Calculated properties

Crystal; Symmetry; System; Functional; Remark; Result; measured
Na₂MnS₂; Ibam, orthorhombic; -; DFT-LDA; not the ground state; "hole conductivity effective mass (directional harmonic mean) 0.631 m_0; largest local spin magnetic moment μ_spin 4.520 μ_B"; -
silicon carbide; P3m1, trigonal; -; rVV10; -; hole conductivity effective mass (directional harmonic mean) 0.578 m_0; SiC (alpha, wurtzite, P63mc): hole mass = 1 m_e (300 K)
CuGaSi₂O₆; R3, rhombohedral; biaxially strained by +1% in the (0001) plane; rSCAN; doubtful; hole conductivity effective mass (directional harmonic mean) 4.485 m_0; -
InAl₃P₄; Amm2, orthorhombic; -; r²SCAN; -; hole conductivity effective mass (directional harmonic mean) 0.329 m_0; -
Pb6STe5; C2/m; +2% biaxial strain in the (010) plane; GLLB-SC; -; hole conductivity effective mass (directional harmonic mean) 0.182 m_0; -
C₁₈H₁₆O₄S₂; P2₁/c, monoclinic; 2 GPa; optB86b-vdW; -; hole conductivity effective mass (directional harmonic mean) 2.819 m_0; -
BaPb₂Te₃; P-3m1, trigonal; -; GGA-PBEsol; -; "hole conductivity effective mass (directional harmonic mean) 0.258 m_0; median optical transition energy 2.788 eV"; -
K₂HfPoO₆; Fm-3m, cubic; -; SCAN+rVV10; doubtful; hole conductivity effective mass (directional harmonic mean) 1.417 m_0; -
hafnium oxide; Pmn2₁, orthorhombic; -; DFT-LDA; doubtful; hole conductivity effective mass (directional harmonic mean) 3.290 m_0; -
CsTlF₂; Amm2, orthorhombic; -; optB88-vdW; doubtful: it relaxed to a cell whose proportions differ from the given one's by over 8%; hole conductivity effective mass (directional harmonic mean) 0.808 m_0; -
C₆H₂₈N₆S₆Ge₂; P-1, triclinic; -; r²SCAN; doubtful; hole conductivity effective mass (directional harmonic mean) 9.107 m_0; -
P₃Cl₁₄Br; I4/m, tetragonal; -1% strain applied along the [110] axis; r²SCAN; doubtful; hole conductivity effective mass (directional harmonic mean) 5.188 m_0; -
RbK2Cu3P2; R-3m; +0.75% uniaxial strain along [11-20]; r2SCAN+rVV10; -; "hole conductivity effective mass (directional harmonic mean) 0.748 m_0; strain energy per atom 0.137 meV per atom; stress along the uniaxial loading direction (positive for tension) 0.254 GPa"; -
MgHg₃S₄; P-43m, cubic; -; BLYP; doubtful: the gap is so narrow that the bands may be inverted; hole conductivity effective mass (directional harmonic mean) 0.114 m_0; -
RbAlP; C2/m, monoclinic; -; r²SCAN; -; hole conductivity effective mass (directional harmonic mean) 0.484 m_0; -
niobium pentoxide; Pmma, orthorhombic; biaxially strained by +2% in the (001) plane; GGA-PBEsol; -; "hole conductivity effective mass (directional harmonic mean) 1.826 m_0; strain energy per atom 12.34 meV per atom; mean in-plane stress σ_∥ (positive = tensile) 8.078 GPa"; -